First-principles data

Task: estimate the LAK on r2SCAN geometries result for an O atom (bonded to 2 In and 1 Ga; 3.93 Å from the defect) at an O vacancy holding two H (charge 0; as two H on metals; the missing O was bonded to 1 Ga and 2 Zn; nearest metals Zn at 1.5 Å, Zn at 2.7 Å, Zn at 2.8 Å, Zn at 3.5 Å and Ga at 3.5 Å) in amorphous InGaZnO4 (remark: such values missed their lab check; a learned potential made the glass; the structure isn't a minimum in HSE06; includes a lasting rearrangement of the glass).
Answer: ¹⁷O C_Q 4.99 MHz